Calculated properties

Task: estimate the r²SCAN+U result for tetragonal Fe14Sr12O33 [I-4].
Answer: enthalpy of formation -2.30 eV atom⁻¹

Q: What does r2SCAN meta-GGA give for rhombohedral PrRbO2 [R-3m]?
A: The enthalpy of formation is -2.77 eV atom⁻¹.

Task: estimate the r2SCAN meta-GGA result for Rh3CuH [P-3m1].
Answer: enthalpy of formation 0.07 eV atom⁻¹

Task: estimate the r2SCAN meta-GGA result for KNaB2Te2O10 [C2].
Answer: enthalpy of formation -1.60 eV atom⁻¹

Task: estimate the r²SCAN+rVV10 result for cubic AlCuSc2 [Fm-3m].
Answer: enthalpy of formation -0.34 eV atom⁻¹

Q: What does r2SCAN meta-GGA give for orthorhombic RuNbB2 [Pnma]?
A: The enthalpy of formation is -0.56 eV atom⁻¹.

Task: estimate the r2SCAN meta-GGA result for hexagonal Pt4HgTe3 [P6_3/mmc].
Answer: enthalpy of formation -0.25 eV atom⁻¹

Task: estimate the r²SCAN+rVV10 result for cubic AlNd3Br3 [Pm-3m].
Answer: enthalpy of formation -1.44 eV atom⁻¹